BaCa4Te5 (C2/m); r2SCAN; bandgap (r2SCAN, SOC not included): 1.87 eV
LaMg2TaN4 (Pmn21); r2SCAN; bandgap (r2SCAN, SOC not included): 2.77 eV